DFT results

α-cristobalite SiO2(101) surface with 4.9 single silanol groups per nm², band of the Si-O stretch of OH bonded to Hf and Si (mixed with the motion of the slab's own bonds; one mode per cell) at the reacting site before the step Hf-O-H* + ZrCl4 → Hf-O-ZrCl3* + HCl (earlier: HfCl4 binds at O-H and loses Cl as HCl, then H2O replaces the grafted group's Cl with OH, releasing HCl (three times)), simulation cell of 1.6 nm² by r2SCAN+rVV10 => mean length of the bonds involved in the stretch 1.668 Å, longitudinal interatomic force constant (Cartesian IFC) of the bond 19.9 eV/Å², assigned motion's contribution to the vibrational band 41 %
Si(100)-(2×1), with one NH2 and one H on each dimer, and every NH2 on the same side of the row, band of the symmetric Mo-O stretch of O bonded to Mo (one mode per cell) at the reacting site after the step N-H* + MoO2Cl2 → N-MoO2Cl* + HCl, 1.2 nm² cell by rev-vdW-DF2 (remark: the product may have lower forms) => mean length of the bonds involved in the stretch 1.706 Å